DFT results

* gas-phase ligand exchange Sb(N(CH3)2)3 + AlCl3 → Sb(N(CH3)2)2Cl + Al(N(CH3)2)Cl2: ωB97X-D3(BJ) Sb–N bond distance (reacting bond, first reactant) 2.01 Å, Mayer bond order in reactant 1 of the Sb–N bond involved in the reaction 0.89, Hirshfeld atomic charge on antimony in reactant 1 0.45 e, bond distance d(Al–Cl) (reactant 2, reacting bond) 2.07 Å, Al–Cl Mayer bond order in the second reactant (reacting bond) 1.27, q(Al) (Hirshfeld, second reactant) 0.54 e
* the product complex of the gas-phase ligand exchange Sb(N(CH3)2)3 + AlCl3 → Sb(N(CH3)2)2Cl + Al(N(CH3)2)Cl2, singlet: ωB97X-D3(BJ) r(Sb–N) of the scissile bond 2.50 Å, Mayer bond order of the Sb–N bond broken in the reaction 0.32, r(Al–Cl) of the scissile bond 4.89 Å, Mayer bond order of the Al–Cl bond broken in the reaction 0.00, Sb–Cl distance (bond formed in the reaction) 2.44 Å, Mayer bond index of the Sb-Cl bond that the reaction creates 0.88